Calculated properties

one Re adatom on free-standing 1L 1H-MoS₂ with one substitutional Nb (Nb_Mo)
functional: rev-vdW-DF2 on r2SCAN+rVV10 geometries
remark: the same calculation in r2SCAN+rVV10 missed its lab check
ETS − E_free atom for penetration through the sheet: -1.14 eV
energy at the through-sheet saddle point with respect to an adatom on the defect-free sheet: 0.72 eV

gas-phase insertion Si(CH3)3(N(CH3)2) + GeH2 → CH3GeH2Si(CH3)2N(CH3)CH3
functional: PW6B95-D3(BJ)//ωB97X-D3(BJ)
remark: the same calculation in ωB97M-V missed its lab check on activation energies
H(TS) − H(separated reactants) at 298 K on the singlet (S = 0) surface: 39.8 kJ/mol

product complex of the gas-phase protolysis ReF₆ + (CH₃)₂NNH₂ → Re(CH₃N(CH₃)NH)F₅ + HF, in the doublet electronic state
functional: r2SCAN-D4//ωB97X-D3(BJ)
remark: not checked against measurements; strong spin-orbit coupling is left out
ΔH(298 K) relative to separated reactants: -126.0 kJ/mol

HfO₄Zr (space group #2), Cr in an interstitial position, alloy with ordered site occupancies
functional: hybrid DFT (HSE06)
remark: a lower state may be missing; this method missed its lab check on levels
luminescence band width at 300 K for capture of an electron by the defect with charge +3: 0.78 eV

OH-terminated amorphous SiO₂ (4.1 OH nm⁻²), band of the O-H stretch of hydrogen-bonded OH bonded to Si (the higher in wavenumber of 2 such; one mode per cell) at the reacting site after the step O-H* + O-Hf(OH)3* → (O)2Hf(OH)2* + H2O (earlier: HfCl4 binds at O-H and loses Cl as HCl, then H2O replaces the grafted group's Cl with OH, releasing HCl (three times)), A_cell = 1.5 nm²
functional: rev-vdW-DF2
remark: not checked against measurements; one small patch, and a learned potential made the glass; the product may have lower forms
IR intensity per cell with the field normal to the surface: 9.6 km/mol

reaction Mo((CH3)3CN)2(N(CH3)2)2* → Mo((CH3)3CN)2(N(CH3)2)* + N(CH3)2* on Mo(321) precovered with 3.0 N(CH3)2 per nm², lateral cell area: 1.67 nm²
functional: rev-vdW-DF2
remark: this method missed its lab check on clean surfaces' barriers; it binds differently on the clean surface
change in apparent activation energy relative to the clean surface, both measured from the gas phase: 4.85 eV

hexagonal NbSi₂ (space group #180), Au diffusion via vacancies, occupying the Nb lattice site, associated with a missing Nb atom
functional: DFT (r2SCAN)
Bader charge of Au in the lowest-energy configuration: -0.84 e
magnetic moment of the gold atom in the minimum-energy configuration: 0 μB
relaxation volume in the lowest-energy state: -2.4 Å³
minimum Au-Si distance in the ground state: 2.59 Å
minimum Au-Nb distance in the ground state: 3.22 Å

short-circuited TiN(111)/HfO₂(001)/TiN(111) capacitor with a polar Pca2_1 film and Ti-terminated electrodes, 8 cation planes thick, rock-salt TiN strained to fit the film, abrupt single-domain model, polarization counted from cubic fluorite, with 1/2 O removed and 1/2 F added for each outermost cation at its top interface
functional: PBEsol on r2SCAN+rVV10 geometries
remark: not checked against measurements
shift in the average of the top and bottom electron barriers on switching the polarization from down to up: -0.25 eV
Eup − E_down per unit area: -0.20 J/m²

aqueous reaction GeF₃-OSi(OH)₃ + F⁻ (Ge–O cleavage, Ge silicate cluster model), with 3 extra explicit water molecules and 1 M etchant, via an associative route
functional: ωB97M-V/SMD//B3LYP-D4
remark: this method missed its lab check
complexation free energy at 25 °C (reactant complex minus separated reactants): 12.8 kJ/mol
free-energy difference at 25 °C (first intermediate, an adduct, minus separated reactants): -78.6 kJ/mol
ΔG(separated reactants → transition state 2) for forming the Ge–O bond at 25 °C: -60.6 kJ/mol
ΔG(IM2) relative to isolated reactants (adduct, T = 25 °C): -92.8 kJ/mol
free energy of the third transition state (2 hydrogen transfers) relative to the isolated reactants at 25 °C: -57.8 kJ/mol
Gibbs free energy change for forming the third intermediate (adduct) from the isolated reactants at 25 °C: -72.6 kJ/mol

aqueous cleavage of the Si-O bond of Si(CH3)2-O in the ring Si(CH3)2O(SiH2O)2 (a cluster model of a low-k organosilicate) by HF with H3O⁺, adduct-free direct pathway, 1 M etchant as a preformed complex, 3 added explicit waters
functional: ωB97M-V/SMD//B3LYP-D4
remark: this method missed its lab check
gas-phase electronic contribution to the activation free energy at 25 °C: 43.5 kJ/mol
continuum solvation contribution to ΔG‡ at 25 °C: -22.3 kJ/mol
ΔZPE‡ at 25 °C: 8.9 kJ/mol
thermal enthalpy component of the free energy barrier at 25 °C: 0.9 kJ/mol
entropy correction (-TΔS) to the Gibbs activation energy at 25 °C: 52.9 kJ/mol

β-ZrF₄(100) with one added ZrF₄ unit, reaction Zr* + F* + NH3(g) → Zr(NH2)* + HF(g) at the added Zr atom (originally bonded to 6 F), A = 1.54 nm² per surface cell
functional: RPBE//r2SCAN+rVV10
remark: not checked against measurements
reaction energy of the ligand's uptake: 0.82 eV

a-In-Zn-O (cation ratio In:Zn = 2:1), O atom (of a hydroxyl; neighbours Zn at 2.13 Å (which has 5 O), In at 2.17 Å (6 O), In at 2.27 Å (6 O); H at 0.978 Å; 0.98 Å from the defect) at interstitial H (charge +1; as a hydroxyl; nearest metals Zn at 2.4 Å, In at 2.5 Å, Zn at 2.5 Å, In at 2.9 Å and Zn at 3.1 Å), spectrum broadened by 1 eV, photon energies calibrated using the experimental ZnO peak
functional: LAK with a full core hole on r2SCAN geometries
remark: such values missed their lab check; a learned potential made the glass
O K-edge absorption threshold (taken at a cross-section of 0.25 Mb): 533.56 eV
normalized first moment of the O K-edge XAS spectrum over 528–548 eV: 539.32 eV
X-ray absorption peak energy Ep (O K edge, 1st of 3 peaks): 536.6 eV
O K-edge XAS peak position (peak 2 of 3): 538.7 eV
hν at O K-edge XAS peak 3 of 3: 543.8 eV

O vacancy near the interface of an amorphous SiO₂ layer on a MoS₂ monolayer, 3.2 Å into the amorphous SiO2 from interface 1, total charge 0, reaction: Si-Si + H2 → Si-H + H-Si
functional: r2SCAN+rVV10
remark: one path at one site in one model; may include a change elsewhere in the stack; only H's modes are counted; not checked against measurements
vibrational zero-point term in the forward activation barrier for ¹H: 0.066 eV
zero-point energy of the transition state minus that of the reactant state, with deuterium: 0.046 eV
zero-point correction to the reverse barrier with hydrogen: -0.096 eV
zero-point contribution to the barrier of the back reaction with deuterium: -0.068 eV
ZPE(final state) − ZPE(initial state), H isotope: 0.162 eV
change in reaction energy due to zero-point energy, deuterated: 0.115 eV

Ru substituting for Ni at the Σ3 (111)[1-10] symmetric tilt grain boundary in CsCl-type NiAl, 1.76 solute atoms per nm²
functional: DFT-PBEsol
remark: not checked against measurements
E_seg (best site, relative to the matching site in bulk NiAl, negative if bound): -0.16 eV

ZrCl₃(OH₂)⁺ + Cl + 2e⁻ channel in electron ionization of gaseous ZrCl₄(OH₂)
functional: CCSD(T)//ωB97X-D3(BJ)
remark: not checked against measurements
thermodynamic energy threshold E_thr at 0 K: 11.17 eV

4H-SiC (space group P63mc), Sc on Si's site next to interstitial F, 4H polytype, charge +1, spin 1/2, on the quasi-cubic site of Si, about Cs symmetry, nucleus: C with 3 Si at 1.86 to 1.88 Å and 1 Sc at 2.17 Å, with the most spin
functional: PBEsol on HSE06 geometries
A_iso(¹³C): 41.6 MHz
dipolar part of the ¹³C hyperfine interaction, (A∥ − A_iso)/2: 40.9 MHz
net unpaired spin inside the atomic Voronoi polyhedron: 0.429 electrons

monoclinic HfO₂, Mg–S complex (Mg_Hf–S_O), O site (3 × Hf, 2.04–2.14 Å), q = +2
functional: DFT (r2SCAN)
Bader atomic charge at a single O site (distance to defect centre: 2.0 Å): -1.26 e
Bader atomic charge at a single O site (distance to defect centre: 2.1 Å): -1.31 e
Bader atomic charge at a single O site (distance to defect centre: 2.3 Å): -1.37 e
Bader atomic charge at a single O site (distance to defect centre: 2.4 Å): -1.36 e
mean Bader charge on 2 O atoms at 2.7 Å from the defect centre: -1.39 e
Bader atomic charge at a single Hf site (distance to defect centre: 3.2 Å): 2.57 e

Ge-H scission by HF₂⁻ (aq., Ge(GeH₃)(SiH₃)₂-H cluster for SiGe), direct mechanism with no adduct intermediate, 3 additional explicit waters, etchant concentration 1 mol/L
functional: ωB97M-V/C-PCM//B3LYP-D4
remark: this method missed its lab check; the change with temperature is unreliable; ωB97M-V's barriers for Ge and SiGe are far above those from measured etch rates
log10 of the Eyring rate constant per bond (s⁻¹) at 80 °C and 1 M etchant: -9.6

gas-phase dissociation YCl3(PMe3) → YCl3 + PMe3
functional: PBE0-D3(BJ)//ωB97X-D3(BJ)
remark: not checked against measurements
0 K bond dissociation energy: 1.55 eV

beta-N₄Si₃, C–Si complex (C_N–Si_N), minimum-energy configuration at every charge state
functional: hybrid DFT (HSE06)
remark: the pair may not be bound; its two charges lie on unlike sites or axes; not checked against measurements
(0/-2) transition level above the valence band: 4.54 eV
d(ET − EV)/dp, 0/-2 level: -8 meV/GPa
pressure coefficient of the (0/-2) transition level relative to the conduction band, as depth below the CBM: 22 meV/GPa

the aqueous equilibrium [Ca(NO3)(H2O)6]⁺ ⇌ [Ca(NO3)(OH)(H2O)5] + H⁺, ligand, in any protonation state: nitrate
functional: ωB97M-V/SMD//B3LYP-D4 with no outer waters and a literature proton hydration energy
remark: this method missed its lab check; the method's mean absolute error on like measurements is 4.1 log units
pKa (25 °C): 16.1
standard reaction free energy ΔG° at 25 °C: 91.7 kJ/mol

S-decorated V_O near the interface between the (100) face of orthorhombic Hf₀.₅Zr₀.₅O₂ and amorphous SiO₂, depth into orthorhombic Hf₀.₅Zr₀.₅O₂ from interface 1: 0.3 Å
functional: hybrid DFT (HSE06)
remark: one site in one model; shallow levels aren't counted; the passivant doesn't stay bonded at the defect; the defect moves or rebonds away from this site; includes a wider rearrangement of the stack; a more oxidized form may be more stable; a charge that is stable in HSE06 wasn't tried in r2SCAN; its depth differs with its charge
thermodynamically stable charge state at EF = E_VBM of orthorhombic Hf₀.₅Zr₀.₅O₂: 6 e
stable charge state with the Fermi level at the CBM of orthorhombic Hf₀.₅Zr₀.₅O₂: -1 e

cubic Ni (space group #225), (001)[110] shear loading, all other σij = 0
functional: RPBE
shear stress (true) at 1.4% applied shear strain: 1.67 GPa
shear stress (true) at 3.5% applied shear strain: 4.13 GPa
shear stress (true) at 7% applied shear strain: 7.89 GPa
shear stress (true) at 10.5% applied shear strain: 11.0 GPa
shear stress (true) at 14% applied shear strain: 13.3 GPa

amorphous In-Ga-Zn oxide (In:Ga:Zn = 5:1:3), Ga atom (bonded to 4 O; 3.32 Å from the defect) at interstitial H (charge -1; as H on metal; nearest metals Zn at 1.7 Å, In at 1.9 Å, In at 2.7 Å, In at 3.3 Å and Ga at 3.3 Å)
functional: LAK on r2SCAN geometries
remark: such values missed their lab check; a learned potential made the glass; usually not the lowest form at this charge
⁷¹Ga quadrupolar coupling constant C_Q: -13.8 MHz

reaction Al(CH3)3Cl* + ZrCpCl2* → Zr(CH3)CpCl2* + Al(CH3)2Cl* on Al-terminated D023-ZrAl3(110)
functional: optB88-vdW//rev-vdW-DF2
remark: this method puts whole depositions too far uphill
reaction energy E_rxn, non-interacting separate adsorbates: -0.09 eV

aqueous oxidation of the Si-P bond of SiH2(OH)-PH2 (a cluster model of phosphorus-doped silicon) by H2O2, with 3 extra water molecules treated explicitly, 1 mol L⁻¹ etchant, oxidation via a multistep mechanism
functional: ωB97M-V/C-PCM//B3LYP-D4
remark: this method missed its lab check; in ωB97M-V/SMD it lies below a neighboring minimum, so is no barrier from that side
G(TS2, 2 H transfers) − G(separated reactants) at 25 °C: 82.6 kJ/mol

interstitial B at the coincidence interface of Si-terminated CoSi2(111) with N-terminated wurtzite AlN(000-1), solute coverage 1 atom per 1.10 nm², 9:13 coincidence cell, 13.9° rotation, AlN strained 0.7% and 0.7%
functional: RPBE
remark: the same calculation in r2SCAN missed its lab check; an idealized interface, with no sites tried inside the AlN; it's nearly two separate defects in one place; may depend strongly on the coverage; on the faces it's nearly two separate defects; the conductor would break within itself first; includes a transfer of charge that parted faces wouldn't have
Rice-Wang ΔW_sep per solute, solute retained on the cleaved AlN surface (< 0 embrittling): -3.38 eV

trigonal CW₂ (space group #162), osmium impurity atoms dissolved, element-rich limits at μi = μi(pure element) or where a vacancy formation energy reaches zero, other compounds neglected
functional: PBEsol on r2SCAN geometries
remark: not checked against measurements
equilibrium Ea for interstitial diffusion from the ground-state site, W-rich: 5.46 eV
equilibrium Ea for interstitial diffusion from the ground-state site, C-rich: 5.56 eV

hexagonal La₂O₃ (space group #164), Ni-for-La substitution, M_tot = 2 μ_B at q = -1, M_tot = 1 μ_B at q = -2, metastable state at q = -1
functional: hybrid DFT (HSE06)
remark: it has rearranged away from the named sites
mass-weighted lattice relaxation ΔQ between the -1 and -2 charge states: 3.46 amu^½ Å
maximum atomic displacement between charge states -1 and -2: 0.30 Å

the gas-phase oxidative addition Rh(EtCp) + H2O → RhH(EtCp)(OH)
functional: ωB97X-D3(BJ)
entropy of activation at 298 K with respect to the free reactants (singlet channel, 1 bar standard state): -162.4 J/(mol K)
ZPE correction to the singlet barrier height measured from the isolated reactants: -2.1 kJ/mol

second transition state in the aqueous cleavage of the Si-Ge bond of Si(OH)2-Ge on an edge of a ten-atom cage cut from silicon and capped with H, as on a (100) face, with Si elsewhere (a cluster model of SiGe) by HF, 3 further explicit waters, etchant at 1 mol/L, associative path; at this point: Si-Ge breaks
functional: ωB97M-V/SMD//B3LYP-D4
Si-Ge WBO (bond to leaving group): 0.30
q_IAO(central Si): 1.49 e
charge of the departing Ge atom in the intrinsic atomic orbital basis: -0.46 e

otherwise uncovered (110) GaAs at a lateral lattice strain of −1.5%, reaction CH3* + H* → CH4(g) (recombinative desorption) at two bonded surface atoms (Ga-CH3 and As-H), lateral cell area of 1.31 nm²
functional: r2SCAN+rVV10
remark: not checked against measurements
E_rxn to fully separated products: -0.18 eV
pre-desorption reaction energy (to adsorbed products): -0.36 eV
E_des of the gaseous product: 0.18 eV